DFT results

| Compound | Case | Method | Remark | Result |
|---|---|---|---|---|
| a free-standing (100) film of 6 cation layers cut from antipolar orthorhombic (Pbca) HfO2 | indexed on a 10.0 × 5.2 × 5.0 Å cell, with 2 HF taken up on each face per 26 Å² cell | r2SCAN on r2SCAN+rVV10 geometries | not checked against measurements; sensitive to the arrangement of H | vacuum-level difference ΔE_vac between the two sides (absolute value) 0.00 eV |
| slab model of the tetragonal Hf₀.₅Zr₀.₅O₂ (110) surface (P42/nmc, free-standing, 6 cation layers) | Miller indices referred to a 3.6 × 3.6 × 5.2 Å cell, alternating Hf and Zr planes, 2 H₂O adsorbed per 26 Å² cell on each surface | r2SCAN+rVV10 | not checked against measurements; it may have no barrier to the lower form; sensitive to the arrangement of H; only metastable | vacuum-level difference ΔE_vac between the two sides (absolute value) 0.01 eV; change in ionization potential relative to the bare film (from the bulk VBM, averaged over both surfaces) -2.12 eV |